1. WHfO₄ in P2₁, under biaxial strain of +3% in the (001) plane, other dimensions fixed: PBE nearest-neighbor distance averaged over all atoms 2.097 angstrom, minimum first-shell coordination distance d_min of Hf 2.093 angstrom, longest Hf bond length in the first coordination shell 2.240 angstrom